Simulation summary

CuRhZrMg (F-43m, #216) / DFT-PBEsol / second-order elastic constant C44 59.44 GPa / isotropically averaged Drude plasma energy 5.071 eV / bulk resistivity × MFP, directional mean 8.899 10⁻¹⁶ Ω m² / Poisson's ratio (Voigt–Reuss–Hill average) 0.356 / aggregate compressional wave velocity VP 5.097 km/s / polycrystalline shear wave velocity 2.409 km/s
Ti2Ir2BiSb (P-4m2) / PET-OMAD-S (machine-learned potential) / second-order elastic constant C44 42.28 GPa / Poisson's ratio (Voigt–Reuss–Hill average) 0.374 / aggregate compressional wave velocity VP 4.341 km/s / polycrystalline shear wave velocity 1.946 km/s / Debye temperature from elastic constants 242.5 K
hafnium germanate (I-4m2, #119) / PET-MAD-S 1.6 (machine-learned potential) / second-order elastic constant C44 29.16 GPa / Poisson's ratio (Voigt–Reuss–Hill average) 0.384 / aggregate compressional wave velocity VP 6.051 km/s / polycrystalline shear wave velocity 2.627 km/s / Debye temperature from elastic constants 383.2 K
TiHfAu (P4/nmm) / SevenNet-0 (machine-learned potential) (remark: doubtful: it relaxed to a cell whose proportions differ from the given one's by over 8%) / second-order elastic constant C44 19.21 GPa / Poisson's ratio (Voigt–Reuss–Hill average) 0.471 / aggregate compressional wave velocity VP 3.356 km/s / polycrystalline shear wave velocity 0.791 km/s / Debye temperature from elastic constants 101.0 K